Calculated properties

compound & space group & theory & density of states at the Fermi level [per eV per atom] \\
\hline
Sc$_{13}$Os$_{3}$Br$_{16}$ & Pnnm, No. 58 & r2SCAN+rVV10 & 0.32 \\
MgRh$_{2}$Sb & I4/mmm, No. 139 & r2SCAN & 0.34 \\
Zn$_{3}$Ga$_{7}$ & C2/m, No. 12 & r2SCAN & 0.34 \\
Ti$_{4}$PtIn & C2/m, No. 12 & r2SCAN & 0.66 \\
YGa$_{2}$Sn$_{2}$ & Cmcm, No. 63 & r2SCAN & 0.39 \\
InSnSb & P6$_{3}$mc, No. 186 & r2SCAN+rVV10 & 0.36 \\
Sr3Al2 & Cmmm & r2SCAN & 0.91 \\
Mg$_{2}$ZrCo & P4mm, No. 99 & r2SCAN & 0.46 \\